G0W0@HSE06 with spin-orbit coupling gives InSbTe (space group R-3m) (start: HSE06) a G0W0 class margin of 0.27 eV and an E_inv (G0W0, negative for inverted bands) of 0.27 eV.